Simulation summary

Calculations on Y2CoPt3Si4 (P-4m2) with r2SCAN yield an Y-4d N(EF) per eV per Y atom of 0.60, a Co-3d N(EF) per eV per Co atom of 0.59, a Pt-5d N(EF) per eV per Pt atom of 0.17 and a Si-3p N(EF) per eV per Si atom of 0.27.
Calculations on Fr2S2 (Immm) with r2SCAN+rVV10 shifted to the HSE06 gap yield a n∞ of 1.85, an ε∞ of 3.40, a 589 nm refractive index of 1.91, a Δn(λ → ∞) of 0.172, a refractive-index anisotropy at 589 nm of 0.192 and an E_onset (direct absorption, α = 1/μm) of 2.89 eV.
Calculations on MgZrAu2 (P4/mmm, tetragonal) with r2SCAN yield a magnetization M of 0.18 μ_B/atom.
With r2SCAN, we obtain for CaCu3Ga2Ru2O12 (Pn-3, cubic) an electron density-of-states effective mass of 2.3 m0, a conduction band effective density of states Nc at 300 K of 8.8e+19 cm⁻³, an energy distance to the next-lowest conduction band with the same spin orientation of 0.00 eV, an energy separation to the opposite-spin conduction band minimum of 0.65 eV, a hole mass of 0.86 m0 and a valence-band density-of-states effective mass of 1.4 m0.
Calculations on LaCu2InO4 (P-3m1) with r2SCAN shifted to the HSE06 gap yield an ordinary index no at 589 nm (E ⊥ c) of 2.26 and a refractive index along the c axis at 589 nm of 2.06.
With r2SCAN, we obtain for V2WMn (P4/mmm, tetragonal) a total DOS at the Fermi energy calculated with SOC of 0.43 per eV per atom and an atomization energy per atom with SOC of 5.12 eV atom⁻¹.
Calculations on Ca2RhO4 (I41/acd) with HSE06 yield a theoretical band gap Eg of 1.23 eV.
With r2SCAN, we obtain for Mg2CrB6 (Pbam, orthorhombic) a cell volume per atom of 9.2 Å3/atom.
Calculations on La2(SO4)3 (R-3c) with r2SCAN yield a closest S–O contact distance of 1.47 Å and a closest La–O contact distance of 2.39 Å.
Calculations on Rb2WBr6 (C2/m, monoclinic) with r2SCAN+U+rVV10 shifted to the HSE06 gap yield a n∞ of 2.06, an ε∞ of 4.25, a 589 nm refractive index of 2.37, an E_onset (direct absorption, α = 1/μm) of 1.44 eV, a theoretical absorption threshold measured from the band-gap energy of 0.26 eV and an E_onset (direct absorption, α = 10/μm) of 3.15 eV.
With r2SCAN, we obtain for ordered PdIn0.75Ga0.25 (R3, rhombohedral) an absorption cross section per unit volume of a small sphere in water from 400 to 700 nm of 17 μm²/μm³ and an absorption cross section per unit volume of a small sphere in water from 700 to 1350 nm of 5.1 μm²/μm³.
With r2SCAN+rVV10, we obtain for Sr4AuSb2 (R-3m) a cell volume per atom of 34.2 Å3/atom.
With r2SCAN, we obtain for Ta4Cu3 (P6/mmm) (remark: metallic, and in good metals electrons carry most of the heat) a K/μ of 2.11, a speed of longitudinal sound waves of 4.78 km/s, a transverse elastic wave velocity vt of 2.58 km/s, an average sound velocity of 2.87 km/s, a Debye temperature θD of 346 K and a minimum lattice contribution to the thermal conductivity of 0.90 W/m-K.
With HSE06, we obtain for Ca6Rh5O15 (R32, rhombohedral) a theoretical band gap Eg of 1.44 eV.
Calculations on CsK2AuO (P4/mmm) with r2SCAN yield a non-SOC r2SCAN band gap of 0.13 eV.
Calculations on ordered Tl3Te1.5S0.5 (C2/m, monoclinic) with r2SCAN+rVV10 yield a Vzz(S) of -4.06 ×10²¹ V/m², a S quadrupolar asymmetry parameter ηQ of 0.88, an absolute value of eQV_zz/h at the sulfur nucleus of 6.81 MHz and a max. NQR freq. (S) of 3.82 MHz.